Computed values

According to PET-OMat-S (machine-learned potential), KNiRhCl6 [P-31c] has a bulk modulus B0 of 22 GPa.
At the DFT-HSE06 level, LiCuVF6 [P312] (remark: doubtful) shows a theoretical band gap Eg of 0.00 eV.
At the rVV10 level, MnIrO4 [C2/m] shows an electronic DOS in a window of about ±0.2 eV centered on the Fermi energy of 0.482 states/eV per atom, a spin polarization P close to the Fermi level of 49.47 %, a largest local spin magnetic moment μ_spin of 2.613 Bohr magnetons and a relative energy vs. the P21 polymorph of -0.08 meV atom⁻¹.
At the DFT-PBEsol level, LuF3 [P63/mmc] shows a ρ of 8.790 g/cm³, a mean distance to the closest neighbouring atom of 2.225 Å, a lattice parameter along the a axis of 3.853 Å, a lattice constant c of 6.818 Å and a mean distance between the lutetium site and the 11 closest atoms of 2.386 Å. Experiment gives LuF3 (Pnma) a density of 8.44 g/cm³.
At the DFT-PBEsol level, K3TaSeTe3 [R3m] shows a conduction-band effective mass of 0.94 m0.
At the MEAM (force field) level, CrMn2Fe [Fm-3m] (remark: doubtful: the cell is unstable against strain in DFT) shows an arithmetic mean of the Voigt and Reuss shear moduli of 68.21 GPa, a Hill-averaged Young's modulus of 178.8 GPa, a single-crystal elastic constant C11 of 209.5 GPa, a single-crystal elastic constant C12 of 130.9 GPa, a single-crystal elastic constant C44 of 98.68 GPa and a Poisson's ratio (Hill) of 0.310.
According to DFT-r2SCAN, LaYLiAl [P4mm] has a theoretical band gap Eg of 0.00 eV.
At the PET-OMat-S (machine-learned potential) level, Ti5VC2 [Pm] shows an atomic volume of 14.1 Å^3/atom.
According to DFT-PBEsol, Ba4PI5 [Immm] has an enthalpy of formation of -1.79 eV/atom.
According to DFT-r2SCAN, AgScS2 [P3m1] has a theoretical band gap Eg of 1.83 eV.
According to DFT-r2SCAN, Ti3Si4C7 [R3m] has a theoretical direct gap Eg,dir of 1.453 eV.
At the DFT-PBEsol level, ZrCu6Al [P4/mmm] (on the lattice of ZrPt6Al) shows a single-crystal elastic constant C33 of 80.02 GPa, a single-crystal elastic constant C44 of 36.62 GPa and a Poisson's ratio (Hill) of 0.370.
According to PET-OMat-S (machine-learned potential), BiSb3Te6 [C2/c] has an atomic volume of 33.4 Å^3/atom.
At the Hartree-Fock level, NiGeO3 [R-3] (R-3 atomic arrangement with 25% mixed pairs) shows a magnetic moment of 0.40 Bohr magnetons per atom.
At the DFT (LDA) level, SnGe4Te5 [Cm] (+2% uniaxial strain along [100], other dimensions held) shows a harmonic average of the effective mass of holes over crystal directions of 0.082 m0.
According to DFT-HSE06, Ba2AcLaO4I2 [Pm] (Amm2 atomic arrangement with 76% mixed pairs) has an atomic volume of 27.3 Å^3/atom.
According to DFT-r2SCAN, BaMgZn2 [R3m] has a ρ of 4.419 g/cm³ and a mean distance to the closest neighbouring atom of 2.872 Å.
At the DFT-r2SCAN level, In6GaAs6Sb [R3m] shows an enthalpy of formation of -0.34 eV/atom.
At the PET-MAD-S 1.6 (machine-learned potential) level, Ba2SnIn [Cm] shows an arithmetic mean of the Voigt and Reuss shear moduli of 10.04 GPa, a Hill-averaged Young's modulus of 25.65 GPa, a Poisson's ratio (Hill) of 0.277, a speed of sound (longitudinal, polycrystalline) of 2.661 km s⁻¹, a shear sound speed (polycrystalline) of 1.478 km s⁻¹ and a Debye temperature (elastic) of 136.9 K.
According to rVV10, HfPtS2Se2 [Cm] has an arithmetic mean of the Voigt and Reuss shear moduli of 13.64 GPa, a Hill-averaged Young's modulus of 36.31 GPa and a Poisson's ratio (Hill) of 0.332.
At the LAK level, Pd3Ga [Pm-3m] shows an atomic volume of 15.8 Å^3/atom.
At the DFT-PBEsol level, Ag2FeGeSe4 [Pmn21] (remark: not the ground state) shows a lattice parameter along the a axis of 7.866 Å, a cell length b of 7.176 Å, a lattice constant c of 6.742 Å, a ρ of 5.760 g/cm³ and a mean distance to the closest neighbouring atom of 2.425 Å.
According to DFT-HSE06, Li2TlAsS4 [I-42m] (under biaxial strain of +0.5% in the (100) plane) has an atomic volume of 22.9 Å^3/atom.
At the PET-MAD-S 1.6 (machine-learned potential) level, Cu2In3Si2 [C2/m] shows a lowest optical phonon frequency at Γ (imaginary shown as negative) of -39.00 cm^-1.